crystal; space group; functional; result
Hf2Ni2Cu2InAl; P-4m2; r2SCAN; "magnitude of the Cu quadrupole coupling constant 5.97 MHz; highest NQR transition frequency for Cu 3.12 MHz; In-site Vzz -0.01 ×10²¹ V/m²; Al-site Vzz 0.13 ×10²¹ V/m²; Al-site field-gradient asymmetry parameter 0.00; magnitude of the Al quadrupole coupling constant 0.453 MHz"
Sc2CrFe3; P63/mmc; r2SCAN; "magnitude of the Cr quadrupole coupling constant 18.4 MHz; highest NQR transition frequency for Cr 9.21 MHz; Fe-site Vzz -3.98 ×10²¹ V/m²; Fe-site field-gradient asymmetry parameter 0.18"
Zr₃V₂Ga₃; P6₃/mcm; r2SCAN; "magnitude of the V quadrupole coupling constant 4.24 MHz; highest NQR transition frequency for V 0.909 MHz; Ga-site Vzz 5.88 ×10²¹ V/m²; Ga-site field-gradient asymmetry parameter 0.13; magnitude of the Ga quadrupole coupling constant 24.3 MHz; highest NQR transition frequency for Ga 12.2 MHz"
Li₂Cu₂NpSe₄; C2/m; r2SCAN; "magnitude of the Cu quadrupole coupling constant 4.85 MHz; highest NQR transition frequency for Cu 2.80 MHz"
Ag2GaGeS4; I-4; r2SCAN; "magnitude of the Ge quadrupole coupling constant 3.60 MHz; highest NQR transition frequency for Ge 0.600 MHz; S-site Vzz -8.39 ×10²¹ V/m²; S-site field-gradient asymmetry parameter 0.95; magnitude of the S quadrupole coupling constant 14.1 MHz; highest NQR transition frequency for S 8.02 MHz"
CaAcInBr₆; P-31c; r2SCAN+rVV10; "magnitude of the Br quadrupole coupling constant 57.8 MHz; highest NQR transition frequency for Br 29.9 MHz"
C₇H₈BrNO₂; P2₁/c; r2SCAN+rVV10; "magnitude of the Br quadrupole coupling constant 37.2 MHz; highest NQR transition frequency for Br 19.1 MHz"
GaCrV3Se8; R3m; r2SCAN; "magnitude of the Cr quadrupole coupling constant 1.21 MHz; highest NQR transition frequency for Cr 0.606 MHz; V-site Vzz 2.41 ×10²¹ V/m²; V-site field-gradient asymmetry parameter 0.90; magnitude of the V quadrupole coupling constant 3.03 MHz; highest NQR transition frequency for V 0.592 MHz"
MnICl₃; P2₁/c; r2SCAN+U+rVV10; "magnitude of the I quadrupole coupling constant 2054 MHz; highest NQR transition frequency for I 608 MHz"
HfCuAs₂; P4/nmm; r2SCAN; "magnitude of the Cu quadrupole coupling constant 2.99 MHz; highest NQR transition frequency for Cu 1.50 MHz"
NaIBr; C2/m; r2SCAN+rVV10; "magnitude of the I quadrupole coupling constant 2143 MHz; highest NQR transition frequency for I 643 MHz; Br-site Vzz 7.60 ×10²¹ V/m²; Br-site field-gradient asymmetry parameter 0.18; magnitude of the Br quadrupole coupling constant 56.7 MHz; highest NQR transition frequency for Br 28.5 MHz"
Cu₂GeTeSe₂; Imm2; r2SCAN; "magnitude of the Ge quadrupole coupling constant 20.3 MHz; highest NQR transition frequency for Ge 3.28 MHz; Te-site Vzz -46.6 ×10²¹ V/m²; Te-site field-gradient asymmetry parameter 0.39; Se-site Vzz 30.8 ×10²¹ V/m²; Se-site field-gradient asymmetry parameter 0.00"
Sr₃Ir₄Zn₄; I-43m; r2SCAN; "magnitude of the Zn quadrupole coupling constant 27.5 MHz; highest NQR transition frequency for Zn 8.26 MHz"
HfZr₄O; C2/c; r2SCAN; "magnitude of the O quadrupole coupling constant 0.270 MHz; highest NQR transition frequency for O 0.077 MHz"
Li2TiGeO5; P4/nmm; r2SCAN; "magnitude of the Ti quadrupole coupling constant 9.19 MHz; highest NQR transition frequency for Ti 1.97 MHz; Ge-site Vzz 0.48 ×10²¹ V/m²; Ge-site field-gradient asymmetry parameter 0.00; magnitude of the Ge quadrupole coupling constant 2.29 MHz; highest NQR transition frequency for Ge 0.381 MHz"
SrCa₂Mg; P4/mmm; r2SCAN; "magnitude of the Ca quadrupole coupling constant 0.045 MHz; highest NQR transition frequency for Ca 0.010 MHz; Mg-site Vzz 0.19 ×10²¹ V/m²; Mg-site field-gradient asymmetry parameter 0.00; magnitude of the Mg quadrupole coupling constant 0.914 MHz; highest NQR transition frequency for Mg 0.274 MHz"